First-principles data

According to DFT-r2SCAN, AgAsSr (#194) has a ρ of 6.01 g/cm^3, a ΔE vs. competing phases of -62 meV atom⁻¹ and an E_coh per atom of 3.43 eV/atom. At the DFT-r2SCAN level, CaMg7ScSn (#123) shows a bulk modulus of 34 GPa. At the DFT-HSE06 level, Sr2AlPN4 (I-4) shows a calculated Eg (direct) of 4.78 eV, a calculated band gap with SOC of 4.61 eV, a ρ of 4.52 g/cm^3 and a ΔE vs. competing phases of 77 meV atom⁻¹. According to DFT-HSE06, IrPtSb2ScZr (#160) has a net spin moment of 0.00 Bohr magnetons per atom. According to DFT-r2SCAN, AlCu2NiS4 (#82) has a maximum local magnetic moment of 1.31 μB, a magnetic polarization J of 0.00 T and an energy advantage of parallel spin alignment over the best alternative arrangement of -59 meV per magnetic atom. At the DFT-PBEsol level, NbSiAs (P4/nmm) shows a heat of formation of -0.68 eV/atom. At the r²SCAN+rVV10, with faces that a learned potential relaxed and DFT didn't level, PSb (#10) shows an E_f (5 nm NP, from slabs relaxed by MLIP, not DFT) of 0.167 eV/atom. At the r²SCAN+rVV10 level, AlBi2O12ScSr4 (#2) shows a G of 79 GPa and a modulus of elasticity in tension of 202 GPa. At the DFT-r2SCAN level, NdO9Ta3 (#11) shows a ρ of 8.24 g/cm^3 and a ΔE vs. competing phases of -5 meV atom⁻¹. At the r²SCAN+rVV10 level, Ag6BiSbS8 (P-42m) shows a ρ of 5.30 g/cm^3, a ΔE vs. competing phases of 99 meV atom⁻¹ and an E_coh per atom of 3.17 eV/atom. According to DFT-r2SCAN, O4RbSc15 (#187) (remark: the magnetic order is undecided) has a net spin moment of 0.40 Bohr magnetons per atom. According to DFT-r2SCAN, InLaPt4 (#216) has a net spin moment of 0.00 Bohr magnetons per atom.